Computed values

At the DFT-PBE level, Ti2PbSrO6 (space group P4/mmm) (-1% (001) biaxial strain) (remark: doubtful) shows an orientationally averaged effective hole mass (harmonic average) of 1.468 m_0.
According to PET-OMat-S (machine-learned potential), Co3Mn5N2 (space group Pmm2) (applied [010]–[100] shear of +1.2%) has an elastic strain energy of 0.300 meV atom⁻¹ and a shear stress component of 0.763 GPa.
According to DFT-PBEsol, MnMgTe2 (space group Cm) (ε_[001] = +2.25%, uniaxial) has a maximum distance from Te to its first-shell neighbors of 2.821 angstrom and a mean lateral strain ε_lat of -0.768 %.
According to DFT-r2SCAN, Al3AsSb2 (space group Cm) has an orientationally averaged effective hole mass (harmonic average) of 0.220 m_0 and an energy difference ΔE with respect to the Imm2 ordered configuration of 8.902 meV atom⁻¹.
At the GW (G0W0@PBE) level, SnPdZr (space group F-43m) (+1.5% biaxial (111) strain at constant perpendicular cell length) shows a theoretical band gap of 0.59 eV.
At the DFT-r2SCAN level, an atomically thin sheet of AlS (with the lattice vectors of AlSe) shows an avg. NN distance rNN of 2.336 angstrom, a thickness d from the bottommost to the topmost atom of 2.793 angstrom and a ⟨dNN⟩ (S site, 3-fold coordination) of 2.339 angstrom.
At the GW (G0W0@PBE) level, LiKHI (space group P4mm) (+3% biaxial (100) strain at constant perpendicular cell length) shows a theoretical lowest direct bandgap of 5.621 eV.
At the PET-OMat-S (machine-learned potential) level, 2H-ScCuO2 (remark: without LO-TO splitting) shows a highest optical phonon frequency at Γ of 719 cm^-1.
At the PET-OMat-S (machine-learned potential) level, Si3C2Ge (space group P3m1) shows a Hill-averaged shear modulus GH of 53.15 GPa, a Hill Young's modulus EH of 140.8 GPa, a single-crystal elastic constant C11 of 210.2 GPa, a single-crystal elastic constant C12 of 75.86 GPa, a single-crystal elastic constant C13 of 101.1 GPa and a single-crystal elastic constant C33 of 231.6 GPa.
According to DFT-PBE, HfZr2TiO8 (space group Pm) (+3.6% uniaxial strain along [100], other dimensions held) has a conduction-band effective mass of 1.30 m_0.
At the GFN1-xTB (tight binding) level, Zr4SSe6Te (space group P3m1) (-0.5% (0001) biaxial strain) (remark: doubtful: it relaxed to a cell whose proportions differ from the given one's by over 8%) shows an elastic strain energy of 0.295 meV atom⁻¹ and a mean biaxial stress (tension positive) of -0.444 GPa.
At the PBE+D3 level, Cs2BaSnBr5Cl (space group Amm2) shows a mean atomic volume of 41.8 Å³/atom.